Simulation summary

Calculations on an O atom (bonded to 2 In and 1 Zn; 3.18 Å from the defect) at interstitial H (charge +1; as a hydroxyl; nearest metals In at 2.6 Å, Ga at 2.6 Å, In at 3.0 Å, Ga at 3.0 Å and Zn at 3.5 Å) in amorphous InGaZnO4 of low density (5.53 g/cm³) with LAK on r2SCAN geometries (remark: such values missed their lab check; a learned potential made the glass; includes a lasting rearrangement of the glass) yield an electric quadrupole coupling constant C_Q of the O-17 nucleus of 5.24 MHz.